Calculations on VNaCl₆ (space group R3̄) with r²SCAN yield an E_f of -1.37 eV per atom.
With PBEsol, we obtain for VTaCaO₆ (space group Cm) a mean clamped-ion dielectric constant of 4.730 and a mean long-wavelength refractive index of 2.175.
With r2SCAN+D3(BJ), we obtain for LuSc3C2F4 (space group Cm) an E_f of -2.71 eV per atom.
Calculations on YHBrI (space group P6₃mc) (under 3 GPa) with vdW-DF-cx yield an average volume per atom of 21.8 Å³ per atom.
Calculations on K₄ICl₇ (space group P1) with PBEsol+D3 (remark: doubtful) yield an average electron effective mass of 1.00 m₀.
Calculations on AlIn₂ScN₄ (space group R3m) with PBEsol yield a min. optical phonon freq. at Γ (imag. as negative) of 104.0 cm-1, a mean clamped-ion dielectric constant of 8.663 and a mean long-wavelength refractive index of 2.943.
Calculations on potassium hexafluoroniobate(V) (space group Fm3̄m) with evGW0@PBEsol yield a calculated band gap E_g of 11.74 eV.
Calculations on HfZr2SiO8 (space group P-42m) with r²SCAN yield a calculated band gap E_g of 4.30 eV.
With PBEsol, we obtain for Ba2Pd3 (space group Immm) (remark: without LO-TO splitting) a top zone-centre optical mode of 167 cm-1.
With MACE-MPA-0 (machine-learned potential), we obtain for In₂Ni₃PdZr₂ (space group P4̄m2) an elastic tensor component C44 of 44.15 GPa, a Poisson's ratio from the Hill-averaged bulk and shear moduli of 0.371, a polycrystalline longitudinal sound velocity of 4.442 km s⁻¹, a shear sound speed (polycrystalline) of 2.014 km s⁻¹ and a θ_D from elastic constants of 265.1 K.
Calculations on Al₆As₅Sb (space group Pmm2) with PBEsol yield a K_0 of 68 GPa.
Calculations on CuSc₆P₂ (space group P6̄2m) with r2SCAN+D3(BJ)-ATM yield a N(E) within ~0.2 eV of E_F of 0.618 states/eV per atom, a DOS spin polarization near E_F of 38.99 % and a highest spin magnetic moment among all atomic sites of 0.643 Bohr magnetons.
With HSE03, we obtain for Al₇ZnBa₂ (space group P4̄m2) a calculated band gap E_g of 0.00 eV.
Calculations on ZrBi₂SrO₆ (space group R3) (under 2 GPa) with r²SCAN yield an average volume per atom of 15.4 Å³ per atom.
With SevenNet-0 (machine-learned potential), we obtain for GaNi₄Nb (space group C2/m) a K_0 of 181 GPa.
With PBEsol, we obtain for ZnZr₂Mg (space group P4mm) an average volume per atom of 19.8 Å³ per atom.